Simulation summary

## KNaGa2O4 [C2/m]
PBEsol results
lattice constant a: 11.52 Å
lattice constant b: 3.028 Å
lattice constant c: 5.264 Å
density: 4.854 g/cm³
mean distance to the nearest neighbour: 2.129 Å

## CoCu3Al3 [R3m], +2.4% biaxial strain in the (0001) plane
PBEsol results
lattice constant a: 2.758 Å
lattice constant c: 41.62 Å
density: 6.005 g/cm³
mean distance to the nearest neighbour: 2.509 Å
shortest distance from Cu to its first shell of neighbours: 2.536 Å
longest distance from Cu to its first shell of neighbours: 2.758 Å

## C11b Hf₂Cu, +2.4% uniaxial strain along [001]
PBEsol results
lattice constant a: 3.109 Å
lattice constant c: 11.27 Å
density: 12.82 g/cm³
mean distance to the nearest neighbour: 2.817 Å
shortest distance from Cu to its first shell of neighbours: 2.817 Å
longest distance from Cu to its first shell of neighbours: 3.109 Å
expt.: unstrained Hf2Cu (C11b, I4/mmm): a = 3.164, c = 11.153 Å

## Hf1 O8 Zr3 [Amm2]
PBE results
lattice constant a: 3.615 Å
lattice constant b: 7.227 Å
lattice constant c: 10.54 Å
density: 7.000 g/cm³
mean distance to the nearest neighbour: 2.074 Å

## MgSb2O6 [P42/mnm]
PBE results
lattice constant a: 4.727 Å
lattice constant c: 9.380 Å
density: 5.764 g/cm³
mean distance to the nearest neighbour: 2.017 Å
shortest distance from Sb to its first shell of neighbours: 2.007 Å
longest distance from Sb to its first shell of neighbours: 2.023 Å
expt.: a = 4.68, c = 9.21 Å (byströmite, tapiolite type), density = 5.7 g/cm³ (bystromite)

## Co1 Cu2 Ni1 [P3m1], -2.4% biaxial strain in the (0001) plane
PBEsol results
lattice constant a: 2.421 Å
lattice constant c: 16.61 Å
density: 9.642 g/cm³
mean distance to the nearest neighbour: 2.417 Å
shortest distance from Cu to its first shell of neighbours: 2.421 Å
longest distance from Cu to its first shell of neighbours: 2.554 Å

## Ta3NbO10 [Amm2]
PBEsol results
lattice constant a: 7.131 Å
lattice constant b: 7.145 Å
lattice constant c: 9.465 Å
density: 5.480 g/cm³
mean distance to the nearest neighbour: 1.865 Å
shortest distance from O to its first shell of neighbours: 1.846 Å

## Pd2Ni2SiGe3 [Pm], +2.4% biaxial strain in the (001) plane
PBE results
lattice constant a: 5.781 Å
lattice constant b: 3.554 Å
lattice constant c: 5.882 Å
density: 7.918 g/cm³
mean distance to the nearest neighbour: 2.404 Å
shortest distance from Ge to its first shell of neighbours: 2.368 Å

## C3 Sm2 V17 [R-3m]
PBE results
lattice constant a: 9.054 Å
lattice constant c: 13.40 Å

## Ba2 Cr1 O6 Re1 [I4/mmm]
PBE+U results
lattice constant a: 5.712 Å
lattice constant c: 8.098 Å

## Sn1 Te3 Zn2 [P3m1], at 2 GPa
PBE results
lattice constant a: 4.299 Å
lattice constant c: 12.10 Å
density: 5.419 g/cm³
mean distance to the nearest neighbour: 2.693 Å
mean distance from the Sn site to its 4 nearest neighbours: 3.085 Å

## Ga1 In1 Se2 [P3m1], +1.5% uniaxial strain along [11-20]
rev-vdW-DF2 results
lattice constant a: 3.921 Å
lattice constant c: 32.69 Å
density: 5.177 g/cm³
mean distance to the nearest neighbour: 2.574 Å
shortest distance from In to its first shell of neighbours: 2.634 Å
longest distance from In to its first shell of neighbours: 2.799 Å

## As2 Nb1 P2 Ta1 [Cm], +1% uniaxial strain along [001]
PBEsol results
lattice constant a: 9.078 Å
lattice constant b: 3.296 Å
lattice constant c: 13.53 Å
density: 8.030 g/cm³
mean distance to the nearest neighbour: 2.515 Å
shortest distance from Nb to its first shell of neighbours: 2.572 Å

## Co1 Hf1 Si1 [Pnma]
PBE results
lattice constant a: 6.395 Å
lattice constant b: 3.831 Å
lattice constant c: 7.084 Å

## Ir1 Pd1 Si4 Ti2 [Pm], +1.5% uniaxial strain along [010]
r2SCAN results
lattice constant a: 4.772 Å
lattice constant b: 3.956 Å
lattice constant c: 6.259 Å
density: 7.234 g/cm³
mean distance to the nearest neighbour: 2.469 Å
shortest distance from Ir to its first shell of neighbours: 2.412 Å

## ZrTi3Si4 [Pm], +2% biaxial strain in the (100) plane
PBEsol results
lattice constant a: 8.225 Å
lattice constant b: 3.736 Å
lattice constant c: 8.481 Å
density: 4.589 g/cm³
mean distance to the nearest neighbour: 2.521 Å
shortest distance from Si to its first shell of neighbours: 2.415 Å

## Ag2 Nb1 O6 Ta1 [R3], +3% biaxial strain in the (0001) plane
PBEsol results
lattice constant a: 5.644 Å
lattice constant c: 13.38 Å
density: 7.903 g/cm³
mean distance to the nearest neighbour: 2.040 Å
shortest distance from Nb to its first shell of neighbours: 1.927 Å
longest distance from Nb to its first shell of neighbours: 2.088 Å

## Al6N5P [Cm]
r2SCAN results
lattice constant a: 11.90 Å
lattice constant b: 3.217 Å
lattice constant c: 7.631 Å
density: 3.091 g/cm³
mean distance to the nearest neighbour: 1.926 Å
β of the conventional cell: 104.7 °

## Cr1 Hf2 N5 Nb2 [I4/mmm], +2.4% biaxial strain in the (001) plane
PBEsol results
lattice constant a: 3.182 Å
lattice constant c: 21.58 Å
density: 10.11 g/cm³
mean distance to the nearest neighbour: 2.109 Å
shortest distance from N to its first shell of neighbours: 2.027 Å
longest distance from N to its first shell of neighbours: 2.277 Å

## YSc6InN8 [C2/m], +3% biaxial strain in the (001) plane
PBEsol results
lattice constant a: 10.49 Å
lattice constant b: 4.699 Å
lattice constant c: 8.974 Å
density: 4.937 g/cm³
mean distance to the nearest neighbour: 2.228 Å
shortest distance from Y to its first shell of neighbours: 2.274 Å

## Ga6 In1 Sb7 [R3m], -1% uniaxial strain along [11-20]
PBE results
lattice constant a: 4.440 Å
lattice constant c: 76.21 Å
density: 5.340 g/cm³
mean distance to the nearest neighbour: 2.699 Å
shortest distance from Ga to its first shell of neighbours: 2.684 Å
longest distance from Ga to its first shell of neighbours: 2.709 Å

## Ag1 Cu5 Sn2 [Pm], +2% biaxial strain in the (100) plane
PBEsol results
lattice constant a: 7.173 Å
lattice constant b: 4.389 Å
lattice constant c: 7.627 Å
density: 9.259 g/cm³
mean distance to the nearest neighbour: 2.621 Å
shortest distance from Sn to its first shell of neighbours: 2.653 Å

## Pb1 S1 Sn1 Te1 [P4/mmm], at 3 GPa
r2SCAN results
lattice constant a: 4.334 Å
lattice constant c: 6.076 Å
density: 7.066 g/cm³
mean distance to the nearest neighbour: 3.038 Å
shortest distance from Sn to its first shell of neighbours: 3.038 Å
longest distance from Sn to its first shell of neighbours: 3.065 Å

## Li8 S3 Se1 [Pm-3m]
PBE results
lattice constant a: 5.778 Å
density: 1.986 g/cm³
mean distance to the nearest neighbour: 2.493 Å

## elpasolite dipotassium sodium hexafluoroaluminate
PBEsol results
lattice constant a: 8.118 Å
density: 3.007 g/cm³
mean distance to the nearest neighbour: 2.074 Å
shortest distance from K to its first shell of neighbours: 2.878 Å
longest distance from K to its first shell of neighbours: 2.878 Å
expt.: a = 8.119 Å (cubic Fm3m elpasolite, X-ray diffraction), density = 3.002 g/cm³ (elpasolite, calculated from X-ray cell)

## TbNiB4 [I4/mmm]
PBE results
lattice constant a: 7.544 Å
lattice constant c: 8.526 Å
expt.: a = 7.549, c = 8.54 Å (298 K)

## Al2 Ga4 P5 Sb1 [Cm], -1.6% biaxial strain in the (010) plane
PBEsol results
lattice constant a: 20.11 Å
lattice constant b: 3.970 Å
lattice constant c: 6.699 Å
density: 4.013 g/cm³
mean distance to the nearest neighbour: 2.352 Å
shortest distance from P to its first shell of neighbours: 2.306 Å

## Au1 Ga3 [Amm2], +4.5% biaxial strain in the (001) plane
PBEsol results
lattice constant a: 6.252 Å
lattice constant b: 2.994 Å
lattice constant c: 7.847 Å
density: 9.183 g/cm³
mean distance to the nearest neighbour: 2.669 Å
shortest distance from Ga to its first shell of neighbours: 2.662 Å

## Ge2 N8 Si3 Sn1 [Pm]
r2SCAN results
lattice constant a: 7.869 Å
lattice constant b: 3.046 Å
lattice constant c: 7.974 Å
density: 4.561 g/cm³
mean distance to the nearest neighbour: 1.772 Å
β of the conventional cell: 118.7 °

## hexagonal zinc(II) selenide, +3% biaxial strain in the (0001) plane
PBE results
lattice constant a: 4.170 Å
lattice constant c: 6.546 Å
density: 4.864 g/cm³
mean distance to the nearest neighbour: 2.494 Å
shortest distance from Zn to its first shell of neighbours: 2.494 Å
longest distance from Zn to its first shell of neighbours: 2.530 Å
expt.: unstrained ZnSe (wurtzite, P63mc): a = 4.003, c = 6.54 Å, density = 5.26 g/cm³ (300 K)

## NbTi2W3N6 [P3m1]
r2SCAN results
lattice constant a: 2.872 Å
lattice constant c: 16.94 Å
density: 11.31 g/cm³
mean distance to the nearest neighbour: 2.165 Å
shortest distance from Ti to its first shell of neighbours: 2.127 Å
longest distance from Ti to its first shell of neighbours: 2.130 Å

## Bi2 Ge1 Sb2 Te7 [P-3m1]
rev-vdW-DF2 results
lattice constant a: 4.345 Å
lattice constant c: 23.95 Å
density: 6.902 g/cm³
mean distance to the nearest neighbour: 3.050 Å